First-principles data

r2SCAN run on tetragonal HgCu₂SiS₄ (I4̄2m, #121), (100) surface plane, 5.4 Å slab finished: E_vac − E_CBM = 4.81 eV